First-principles data

compound  space group  theory  remark  magnetization M [Bohr magnetons per atom]
Tl4V2O7  P-3m1  r2SCAN+rVV10  -  0.00
CaYB4C4  P4/m  GGA-PBEsol  -  0.00
Ca2Si  P-3m1  HSE06+D3  -  0.00
Ba3N2 (barium nitride)  R-3c, No. 167  r2SCAN+rVV10  -  0.00
CaAlBS4  I-4  r²SCAN  -  0.00
La2MgH4O2  I4/mmm, No. 139  r²SCAN  -  0.00
Li2CoRhO4  R-3m, No. 166  GGA-PBEsol  -  0.00
ordered Hf0.2Ti0.8N  R-3m, No. 166  r²SCAN  -  0.00
KNa2Au3Bi2  R-3m, No. 166  r2SCAN+rVV10  -  0.00
Pa2Sb3Te  P4mm, No. 99  r2SCAN+rVV10  the magnetic order is undecided  0.32
La2RuH6  Fm-3m, No. 225  r²SCAN  the magnetic order is undecided  0.07
WO2Cl2 (tungsten dichloride dioxide)  Fmm2, No. 42  r2SCAN+D4  -  0.00